First-principles data

- SnSi7Ge8 [Pmm2], point defect Al_Si (site 4 of 5), substitution level 1/14: MGGAC calculated largest gap near E_F 0.789 eV, calculated energy of the lowest unoccupied state relative to the highest occupied state 0.000 eV
- indium aluminum nitride InAlN2 [Cm], neutral point defect V_In (site 3 of 3), 32-atom simulation cell: evGW0@r²SCAN calculated largest gap near E_F 1.262 eV, calculated energy of the lowest unoccupied state relative to the highest occupied state 1.262 eV; vs expt.: Al0.5In0.5N (alloy, wurtzite, P63mc): optical gap = 2.56 eV (film, sputtered on sapphire, degenerate n-type 10^20-10^21 cm-3, Burstein-Moss shifted)
- barium zinc oxide Ba2ZnO3 [C2/c]: r²SCAN0 calculated largest gap near E_F 5.500 eV, calculated energy of the lowest unoccupied state relative to the highest occupied state 5.500 eV
- lanthanum nickel zinc oxide La2NiZnO6 [C2/m]: DFT (r2SCAN) calculated largest gap near E_F 1.164 eV, calculated energy of the lowest unoccupied state relative to the highest occupied state 1.164 eV
- zincblende magnesium selenide [F-43m], point defect Er_Mg, substitution level 1/27: LC-ωPBE (remark: doubtful) calculated largest gap near E_F 4.549 eV, calculated energy of the lowest unoccupied state relative to the highest occupied state 4.549 eV, total magnetization of the cell 2 μB; vs expt.: undoped MgSe (zincblende, F-43m): band gap = 4.0 eV
- Cs-Rb-Ca-Bi compound CsRbCa2Bi2 [P4mm], neutral point defect Cs_Rb, 24-atom simulation cell: hybrid DFT (HSE06) calculated largest gap near E_F 1.589 eV, calculated energy of the lowest unoccupied state relative to the highest occupied state 1.589 eV
- chalcopyrite ZnGeAs2 [I-42d], Si substituting for As, 1 in 16: hybrid DFT (HSE06) calculated largest gap near E_F 0.912 eV, calculated energy of the lowest unoccupied state relative to the highest occupied state 0.000 eV; vs expt.: undoped ZnGeAs2 (chalcopyrite, I-42d): band gap = 1.15 eV (at Γ)
- InSiTe3 [P-31m]: r²SCAN+D3(BJ) calculated largest gap near E_F 0.674 eV, calculated energy of the lowest unoccupied state relative to the highest occupied state 0.674 eV
- Rb4Au2SbBi [Amm2], neutral Sb vacancy, 32-atom cell: hybrid DFT (HSE06) (remark: doubtful: the moment doesn't fit the electron count, so bands are partly filled on this k-mesh) calculated largest gap near E_F 0.776 eV, calculated energy of the lowest unoccupied state relative to the highest occupied state 0.000 eV, total magnetization of the cell 0.750 μB, largest local magnetic moment (spin contribution) 0.026 μB
- indium gallium aluminum antimonide InGa4AlSb6 [Pm], neutral point defect Al_Sb (site 5 of 6), 24-atom simulation cell: hybrid DFT (HSE06) calculated largest gap near E_F 0.554 eV, calculated energy of the lowest unoccupied state relative to the highest occupied state 0.000 eV
- francium gold chloride Fr4AuCl3 [Cmmm], neutral point defect Au_i, 32-atom simulation cell: hybrid DFT (HSE06) calculated largest gap near E_F 1.633 eV, calculated energy of the lowest unoccupied state relative to the highest occupied state 0.935 eV, total magnetization of the cell 1 μB, largest local magnetic moment (spin contribution) 0.137 μB
- Cd4Zn4S3Se5 [P3m1], point defect Mg_Zn (site 2 of 4), substitution level 1/12: DD-r²SCANH calculated largest gap near E_F 2.247 eV, calculated energy of the lowest unoccupied state relative to the highest occupied state 2.247 eV
- copper gallium aluminum selenide Cu3GaAl2Se6 [C2], point defect Sn_Al (site 1 of 3), substitution level 1/8: GAM calculated largest gap near E_F 0.387 eV, calculated energy of the lowest unoccupied state relative to the highest occupied state 0.000 eV
- gallium telluride Ga7Te10 [R32], point defect Sb_Te (site 1 of 5), substitution level 1/20: DFT-PBEsol calculated largest gap near E_F 0.769 eV, calculated energy of the lowest unoccupied state relative to the highest occupied state 0.000 eV
- lanthanum fluorosulfide [P63/mmc], neutral point defect V_S, 24-atom simulation cell: hybrid DFT (HSE06) calculated largest gap near E_F 2.687 eV, calculated energy of the lowest unoccupied state relative to the highest occupied state 0.292 eV, total magnetization of the cell 0.000 μB, largest local magnetic moment (spin contribution) 0.000 μB; vs expt.: undoped LaSF (tetragonal, PbFCl type, P4/nmm): optical gap = 3.0 eV (diffuse reflectance)
- Cd2Zn2S3Se [Amm2], Hg substituting for Zn, 1 in 8: hybrid DFT (HSE06) calculated largest gap near E_F 1.914 eV, calculated energy of the lowest unoccupied state relative to the highest occupied state 1.914 eV
- RbBaRhF6 [F-43m], Cl substituting for F, 4.17% Cl: hybrid DFT (HSE06) calculated largest gap near E_F 4.317 eV, calculated energy of the lowest unoccupied state relative to the highest occupied state 4.317 eV
- potassium sodium iron oxide K2NaFeO3 [Cmme], point defect S_O (next to 1 Fe), substitution level 1/12: hybrid DFT (HSE06) calculated largest gap near E_F 3.869 eV, calculated energy of the lowest unoccupied state relative to the highest occupied state 3.869 eV, total magnetization of the cell 0.000 μB, largest local magnetic moment (spin contribution) 3.871 μB
- strontium magnesium copper arsenide Sr3Mg2Cu2As4 [P-3m1]: r²SCAN0 calculated largest gap near E_F 1.805 eV, calculated energy of the lowest unoccupied state relative to the highest occupied state 1.805 eV
- In7GaTe3Se5 [P3m1], neutral point defect Te_In (site 2 of 7), 48-atom simulation cell: CAM-B3LYP calculated largest gap near E_F 2.696 eV, calculated energy of the lowest unoccupied state relative to the highest occupied state 2.696 eV, total magnetization of the cell 1 μB, largest local magnetic moment (spin contribution) 0.427 μB
- wurtzite-stannite MgCu2SiS4, point defect Mo_Mg, substitution level 1/4: AM05 (remark: doubtful) calculated largest gap near E_F 0.485 eV; vs expt.: undoped MgCu2SiS4 (orthorhombic, Pmn21): band gap = 3.2 eV
- silver zinc gallium sulfide AgZn3GaS5 [P1], point defect Au_Zn (site 1 of 6), substitution level 1/12: r²SCAN+D3(BJ)-ATM calculated largest gap near E_F 1.930 eV, calculated energy of the lowest unoccupied state relative to the highest occupied state 0.000 eV
- GaAl6As6Sb [Cm], neutral point defect V_As (site 3 of 6), 42-atom simulation cell: hybrid DFT (HSE06) calculated largest gap near E_F 0.383 eV, total magnetization of the cell 1 μB, largest local magnetic moment (spin contribution) 0.045 μB
- cadmium zinc telluride Cd2Zn5Te7 [R3m], neutral point defect V_Zn (site 5 of 5), 42-atom simulation cell: DFT (r2SCAN) calculated largest gap near E_F 1.173 eV, calculated energy of the lowest unoccupied state relative to the highest occupied state 0.000 eV